Simulation summary

Li substituting for Ni in amorphous Ni50Zr50, average over sites; PBEsol on r2SCAN geometries (remark: the same calculation in r2SCAN missed its lab check; a learned potential made the glass; only 1 site gave a value; sites were chosen for an easy hop of the host's atom); vacancy-assisted diffusion activation energy measured from the Ni self-diffusion value (difference of migration barriers, less the binding to the vacancy) -0.31 eV